1. Li4ZrS4 (C2/m): r2SCAN nearest neighbours (Li–S) 2.41 Å, nearest neighbours (Zr–S) 2.56 Å
2. BaCr2P2 (I4/mmm): r2SCAN nearest neighbours (Cr–P) 2.40 Å, nearest neighbours (Ba–P) 3.40 Å